We ran r²SCAN on Sn$_{3}$In$_{2}$O$_{6}$ (space group No. 139) (same cell size and shape as Pb$_{3}$In$_{2}$O$_{6}$) and found that its m$_{e}$* is 0.36 m₀.
We ran GGA-PBEsol on ordered Ga$_{0.75}$Al$_{0.25}$P$_{0.25}$As$_{0.75}$ (space group No. 8) (+2.4% (010) biaxial strain, out-of-plane dimension fixed) and found that its m$_{e}$* is 0.05 m₀.
We ran GGA-PBE on Mg$_{5}$ZnO$_{6}$ (space group No. 12) (+2% (001) biaxial strain) and found that its m$_{e}$* is 0.31 m₀.
When lutetium niobate (LuNbO$_{4}$) (space group No. 4) is calculated with GGA-PBEsol (remark: doubtful), the m$_{e}$* is 1.76 m₀.
We ran PBE+D3 on ordered SnGe$_{1.5}$Si$_{0.5}$N$_{4}$ (space group No. 5) (+3.6% (001) biaxial strain, out-of-plane dimension fixed) and found that its m$_{e}$* is 0.12 m₀.
When CdZn$_{5}$O$_{6}$ (space group No. 25) (+0.8% (001) biaxial strain) is calculated with GGA-PBEsol, the m$_{e}$* is 0.09 m₀.
We ran rev-vdW-DF2 on SnSi2 (space group Imm2) (+2.25% shear strain between [010] and [001]) (remark: doubtful: the k-points may have missed a band edge, or a crossing of bands) and found that its m$_{e}$* is 0.20 m₀.
When CuBiSCl$_{2}$ (space group No. 63) is calculated with PBE+D3(BJ), the m$_{e}$* is 0.43 m₀.
When Ba$_{3}$HfSn$_{2}$O$_{9}$ (space group No. 123) is calculated with PW91, the m$_{e}$* is 0.24 m₀.
Experiment gives SiO2 (amorphous) an electron mass of 0.5 m_e (film, tunnelling effective mass, thermally grown thin oxide, Fowler-Nordheim tunnelling). When silica (SiO$_{2}$) (space group No. 182) (-1.2% (0001) biaxial strain) is calculated with revPBE, the m$_{e}$* is 4.48 m₀.
We ran GGA-PBEsol on MgCaO$_{2}$ (space group No. 166) (+1% (11$\bar{2}$0) biaxial strain) and found that its m$_{e}$* is 0.36 m₀.
We ran GGA-PBE on ordered Sn$_{0.5}$Ge$_{0.5}$O$_{2}$ (space group No. 31) and found that its m$_{e}$* is 0.17 m₀.